Calculated properties

Calculations on Al substituting for Ge (site 1 of 3) in SnGe3C4 [Pm] (1 in 12) with PBE yield a substitution energy of -0.9 eV.
Calculations on a Sc-for-Ta substitution in hafnium tantalum carbide (HfTaC₂) [R3̄m, rhombohedral] (with 14.3% scandium) with SCAN yield a density of states within about 0.4 eV of the Fermi level of 0.220 states/eV per atom.
With PBE, we obtain for a neutral F vacancy defect (site 2 of 2) in trirutile-type Li₂TiF₆ (vs. pure elements, 36 atoms/cell) a formation energy of 4.9 eV.
Calculations on a 2D form of r-BN (1 layer thick) with HSE06@PBE yield an ionization energy of 6.6 eV.
With PBEsol, we obtain for the (101̄0) 2H-GaSb surface (11.2 Å thick film) a surface energy of 0.5 J/m².
With PBE, we obtain for the (010) surface of TaMo [Cmmm] (14.0 Å film) a mean distance to the nearest neighbour of 2.748 Å, a distance between the film's outermost nuclei of 11.64 Å and a shortest distance between two atoms of 2.712 Å.
With PBE, we obtain for a (112̄0)-oriented surface of lanthanum silver oxide (LaAgO₂) [P6₃/mmc, hexagonal] (7.7 Å thick film) an electron affinity of 1.9 eV.
With mBJ, we obtain for ZrSi5C6 [R3] a calculated widest gap near the Fermi level of 1.862 eV and a calculated gap between filled and empty levels of 1.862 eV.